Calculated properties

1. lanthanum palladium antimonide LaPdSb2, (100) film, t ≈ 9 Å, outermost Sb atoms replaced with Bi: HSE06 computed E_gap 0.00 eV
2. monoclinic barium platinum phosphide BaPtP2 (space group P2/m, No. 10), V_P (q = 0), relative to the pure elements, supercell of 32 atoms: r²SCAN E_form 2.17 eV
3. cubic BaSrTiRuO6 (space group F-43m, No. 216): r²SCAN+D3(BJ)-ATM mean atomic volume 12.3 Å^3/atom
4. rutile VO2: r²SCAN-L electronic DOS in a window of about ±0.4 eV centered on the Fermi energy 0.510 states/eV per atom, degree of spin polarisation around EF 96.59 %, max. atomic spin moment ms 1.077 μ_B
5. ScCo4Zn (space group F-43m), neutral Co-on-Sc antisite, 24-atom cell: HSE06 electronic DOS in a window of about ±0.4 eV centered on the Fermi energy 0.370 states/eV per atom, degree of spin polarisation around EF -21.19 %, cell spin magnetic moment 27.65 μ_B, max. atomic spin moment ms 2.239 μ_B
6. monoclinic rubidium barium tin selenide Rb2BaSn2Se4 (space group C2/m, No. 12): MS2 (remark: doubtful: it includes the strain energy of another functional's geometry) ΔEf -1.12 eV atom⁻¹
7. orthorhombic Ti2Ni2GeSi (010) surface (space group Pmc2_1, No. 26), 14.0 Å thick: r²SCAN specific surface energy 2.47 J m-2
8. TiMo3Se3Te5 (space group P1), Sb substituting for Se (next to 1 Mo and 2 Ti), 1 in 6: vdW-DF-cx electronic DOS in a window of about ±0.4 eV centered on the Fermi energy 0.521 states/eV per atom